Calculated properties

crystal, symmetry, theory, result
BiPaO4, "P4/nmm, No. 129", HSE06, calculated smallest direct gap 3.45 eV
CuScCl4, Pc, HSE06, calculated smallest direct gap 3.55 eV
ZnIn2P2O7, "P-421m, No. 113", r2SCAN, calculated smallest direct gap 3.31 eV
BiCl (bismuth(I) chloride), "C2/m, No. 12", PBE+D3, calculated smallest direct gap 0.26 eV
CuMg4AsS3, P3m1, HSE06, calculated smallest direct gap 1.19 eV; calculated density 2.80 g cm⁻³
ZnAl2SiSe2, "I-4m2, No. 119", r2SCAN+rVV10, calculated smallest direct gap 1.33 eV
AgZr2S3Cl3, "P31m, No. 157", HSE06, calculated smallest direct gap 3.15 eV
CsCl-type potassium hydride, "Pm-3m, No. 221", HSE06, calculated smallest direct gap 4.69 eV
Ba2MgF6, "I4/mmm, No. 139", HSE06, calculated smallest direct gap 9.03 eV
Cs2BiBr5, Pnma, HSE06, calculated smallest direct gap 3.88 eV
Ba4Ti3Si3O16, "Cm, No. 8", HSE06, calculated smallest direct gap 5.78 eV
Cs2AlH5, P4/mmm, B3LYP, calculated smallest direct gap 4.03 eV; calculated density 2.96 g cm⁻³